Task: estimate the rev-vdW-DF2 result for the band of the O-H stretch of weakly hydrogen-bonded OH bonded to Si (the lower in wavenumber of 2 such; one mode per cell) at the reacting site after the step O-SiMe3* + AlMe3 → O-AlMe2* + SiMe4 (earlier: SiMe3(NMe2) binds at O-H and loses NMe2 as HNMe2) on alpha-cristobalite SiO2 (101) surface carrying 4.9 × 10¹⁴ single silanols/cm² (in-plane cell area of 1.6 nm²) (remark: not checked against measurements; the product may have lower forms).
Answer: infrared intensity (per cell, field normal to the surface) 94 km/mol